r2SCAN meta-GGA gives the (110) facet of ZnRh₂Ge in P4/mmm (6.4 Å thick film) a surface energy of 1.27 J/m^2.
DFT (PBEsol) gives Al₃Cu₂IrCo₂ in Pmm2 a lattice constant a of 2.885 angstrom, a unit-cell edge length b of 4.044 angstrom, a c of 8.282 angstrom, a ρ of 8.905 g/cc, an avg. NN distance r_NN of 2.467 angstrom and an average bond length from Ir to its 12 closest atoms of 2.638 angstrom.
HSE06 hybrid DFT gives Bi incorporated on the Te sublattice (Bi_Te) in a sheet of WTe₂ (tungsten(IV) telluride) (1/24 substitution) (remark: doubtful: it includes the strain energy of another functional's geometry) a substitution energy of 1.82 eV.
HISS gives the (110) facet of Zr₃Sn₂Se₈ in C2/m (20.0 Å thick film) a calculated lowest direct bandgap of 1.548 eV.